Simulation summary

Sn substituting for In (next to 2 Sb and 4 Se) in In2SbSe (space group P4/mmm) (1 in 16) was studied in r²SCAN+SOC (remark: doubtful: it includes the strain energy of another functional's geometry), where its substitution energy equals 0.33 eV.
Within rev-vdW-DF2, trigonal TiHfAsP (space group P-3m1, trigonal) is found to have a near-Fermi-level density of states (DOS, window half-width ≈ 0.2 eV) of 0.290 states/eV per atom.
Within HSE, a (100) slab of Pd4SrSi4 (about 8 Å thick (on the ordered crystal's own axes), with Ni for the outermost Pd) is found to have a vacuum work function of 4.23 eV.
orthorhombic ordered Cd0.75Zn0.25O (space group Cmmm, orthorhombic) was studied in GGA-PBEsol, where its G_Hill equals 45.57 GPa, its VRH-averaged elastic modulus E equals 123.0 GPa, its VRH Poisson's ratio equals 0.350, its aggregate compressional wave velocity V_P equals 5.001 km s⁻¹, its polycrystalline shear wave velocity equals 2.404 km s⁻¹ and its Debye temperature from elastic wave velocities equals 348.7 K.
hexagonal ZnY6Te2 (space group P-62m, hexagonal) was studied in r²SCAN+SOC, where its near-Fermi-level density of states (DOS, window half-width ≈ 0.4 eV) equals 1.166 states/eV per atom.
Within HSE, tetragonal Pt2NbZr5 (space group P-4m2, tetragonal) is found to have a calculated bandgap of 0.00 eV.
Within GGA-PBEsol, the (001) surface of AgCu2Al (space group Pmmn) (14.0 Å film) is found to have a vacuum work function of 4.39 eV.
Within HSE, tetragonal ZnMg2Ba3 (101) (space group P4/mmm, tetragonal) (11.7 Å film) (remark: doubtful: it includes the strain energy of another functional's geometry) is found to have a surface energy γ of 0.49 J m⁻².
The (010) surface of BaAuBiSe3 (space group P21/m) (8.5 Å film) was studied in WC (remark: doubtful: the cells may differ in a second way, such as a distortion that only some of them made, so their differences needn't come from the stated change), where its electron affinity equals 4.23 eV.
Within HSE, substitutional Sb on the Mo site in trigonal MoWTaN3 (space group P3, trigonal) (1 in 6) (remark: doubtful: it includes the strain energy of another functional's geometry) is found to have a substitution energy of 3.38 eV.
The (110) surface of BeGeSb2 (space group I-42d) (8.2 Å film) was studied in r²SCAN+D3(BJ), where its VBM depth below vacuum equals 4.77 eV.
Within GGA-PBEsol, SrPbZnReO6 (space group I-4) is found to have a net magnetic moment μ of 0.10 μB/atom.
Within r²SCAN, substitutional As on the Al site (next to 6 Al and 8 Ru) in tetragonal Al3Ru2 (space group I4/mmm, tetragonal) (16.7% As) (remark: doubtful: the average over energy may be far from the value at the Fermi level itself, and can even change the other way) is found to have a near-Fermi-level density of states (DOS, window half-width ≈ 0.4 eV) of 0.303 states/eV per atom.
Within HSE06+D3, a two-dimensional crystal of rhombohedral zirconium(IV) selenide (ZrSe2) (space group R-3m, rhombohedral) (2 layers) is found to have a mean nearest-neighbor separation of 2.684 angstrom, a z_max − z_min of the atomic positions of 9.606 angstrom and an average interlayer distance d of 6.476 angstrom.
rhombohedral AlGaAsSb (11-20) (space group R3m, rhombohedral) (4.2 Å film) was studied in HSE, where its calculated bandgap equals 2.16 eV.
Within PET-OMAD-S (machine-learned potential), orthorhombic LuScS3 (space group Pnma, orthorhombic) is found to have a G_Hill of 32.26 GPa, a VRH-averaged elastic modulus E of 83.77 GPa, a highest zone-center phonon frequency of the computed cell of 343.7 cm^-1, a VRH Poisson's ratio of 0.298, an aggregate compressional wave velocity V_P of 4.690 km s⁻¹ and a polycrystalline shear wave velocity of 2.514 km s⁻¹.
Within BEEF-vdW, tetragonal NbNaK2O4 (100) (space group I-4, tetragonal) (8.6 Å film) (remark: doubtful: it includes the strain energy of another functional's geometry) is found to have a surface energy γ of 0.49 J m⁻².
Within r²SCAN+D3(BJ), a two-dimensional crystal of monoclinic VZr2S4Te2 (space group Cm, monoclinic) (2 layers) (remark: doubtful) is found to have a vacuum work function of 5.71 eV.
The (001) surface of Sr2SnS3 (space group C2/c) (7.9 Å film) was studied in optB88-vdW (remark: doubtful: it includes the strain energy of another functional's geometry), where its surface energy γ equals 0.62 J m⁻².
tetragonal ordered Hf0.8Ti0.2N (space group I4/m, tetragonal) was studied in PET-OMAD-S (machine-learned potential), where its volume per atom equals 11.0 A^3/atom.
Within HSE, tetragonal GaGe2Bi (110) (space group I-42d, tetragonal) (10.6 Å film) is found to have a calculated bandgap of 0.00 eV.
Mg3La2Zn3 (space group R3m) was studied in PET-OMAD-S (machine-learned potential), where its G_Hill equals 16.38 GPa, its VRH-averaged elastic modulus E equals 43.96 GPa, its C11 equals 68.63 GPa, its C12 equals 40.10 GPa, its C13 equals 29.90 GPa and its C33 equals 79.07 GPa.
Within r²SCAN, rhombohedral Hf5N4 (10-11) (space group R-3m, rhombohedral) (11.0 Å film) is found to have a mean nearest-neighbor separation of 2.177 angstrom, an extent of the slab's atomic coordinates along the surface normal of 10.71 angstrom and a shortest interatomic distance of 2.012 angstrom.
Sr5Ca2 (space group C2/m) was studied in r²SCAN, where its volume per atom equals 52.6 A^3/atom.